DFT results

formula  case  method  remark  stiffness coefficient C11 [GPa]  stiffness coefficient C22 [GPa]  stiffness coefficient C33 [GPa]  stiffness coefficient C23 [GPa]  stiffness coefficient C13 [GPa]  stiffness coefficient C12 [GPa]
polar orthorhombic (Pca21) Hf0.5Zr0.5O2 with Ti on 12.5% of the cation sites  stress-free, one quasi-random Hf14Zr14Ti4O64 cell, single domain, axis 1 the long one and 3 along the polarization as counted from fluorite  r2SCAN  not checked against measurements  241  372  367  107  47  81
ferroelectric orthorhombic (Pca2_1) Hf0.5Zr0.5O2 with 1.56% uncompensated oxygen vacancies (per O site)  (001) film at 0% biaxial strain, one quasi-random Hf16Zr16O63 cell, single domain, axis 1 the long one and 3 along the polarization as counted from fluorite  r2SCAN+rVV10  not checked against measurements  392  396  373  126  115  154